Computed values

Within DFT (LDA), α-CsCl is found to have a ΔHf of -2.18 eV per atom. As measured, it has a formation enthalpy of -2.3 eV/atom (298 K).

Within PET-MAD-S 1.6+D3(BJ) (machine-learned potential), GaAlSe3 [Cm] is found to have a ΔHf of -0.76 eV per atom.

Within PET-OMAD-S (machine-learned potential), Zr₃C₂ [R-3c] is found to have a ΔHf of -0.71 eV per atom.

Li₂BaSi [Pmmn] was studied in DFT-PBE, where its ΔHf equals -0.28 eV per atom.

Within DFT-PBE, Sn3Si2GeO12 [P2] is found to have a ΔHf of -1.84 eV per atom.

InGa₂Al₂As₅ [Cm] was studied in DFT (LDA), where its ΔHf equals -0.36 eV per atom.

In2SiGeO7 [Cm] was studied in DFT (LDA) (remark: doubtful: it includes the strain energy of another functional's geometry), where its ΔHf equals -2.22 eV per atom.

GeSiO₄ [C2] was studied in DFT-r2SCAN, where its ΔHf equals -2.41 eV per atom.

Within PET-MAD-S 1.6 (machine-learned potential), AlGa₅P₃As₃ [Cm] is found to have a ΔHf of -0.50 eV per atom.

CO₂ [P6₂22] was studied in PBE+D3 (remark: doubtful: it includes the strain energy of another functional's geometry), where its ΔHf equals -0.63 eV per atom.

Within PET-MAD-S 1.6 (machine-learned potential), W₄Re [C2/m] is found to have a ΔHf of 0.02 eV per atom.

MgAgAs-type HfNiSn was studied in PW91 (remark: doubtful: it includes the strain energy of another functional's geometry), where its ΔHf equals -0.58 eV per atom.

Within PBE+D3(BJ), a sheet of MoReS2Te2 [Cm] (1 layer) is found to have a ΔHf of -0.23 eV per atom.

Cd₂Hg₃ZnTe₆ [Cm] was studied in DFT-PBE (remark: doubtful: it includes the strain energy of another functional's geometry), where its ΔHf equals -0.26 eV per atom.

Sb3As [R3m] was studied in PET-OMat-S (machine-learned potential), where its ΔHf equals 0.01 eV per atom.

Ge₃N₄ [I-43d] was studied in PBE+D2 (remark: doubtful: it includes the strain energy of another functional's geometry), where its ΔHf equals -0.15 eV per atom. Experiment gives Ge3N4 (phase not stated) a formation enthalpy of -65.3 kJ/mol (298 K).

Within rVV10, BN [P-6m2] is found to have a ΔHf of -1.34 eV per atom. In experiments on BN (phase not stated), the formation enthalpy is -251 kJ/mol (298 K, fluorine bomb calorimetry).

Within DFT-r2SCAN, Na₆ZnS₄ [P6₃mc] is found to have a ΔHf of -1.26 eV per atom.

Within PET-OMAD-S (machine-learned potential), HfMoZrTi₂N₅ [Cm] is found to have a ΔHf of -1.61 eV per atom.

Within DFT (LDA), VWN₂ [P-6m2] (remark: doubtful: it includes the strain energy of another functional's geometry) is found to have a ΔHf of -1.33 eV per atom.

Li₃PS₄ [I-42m] was studied in PET-OMat-S (machine-learned potential), where its ΔHf equals -0.95 eV per atom.

Within DFT-r2SCAN, Cd₄Zn₄Se₃Te₅ [Pm] is found to have a ΔHf of -0.63 eV per atom.

Within rev-vdW-DF2, V₃Sb₂ [R-3m] (remark: doubtful: it includes the strain energy of another functional's geometry) is found to have a ΔHf of -0.14 eV per atom.

Within PBE+D3(BJ), 4H-NbSe₂ is found to have a ΔHf of -0.87 eV per atom.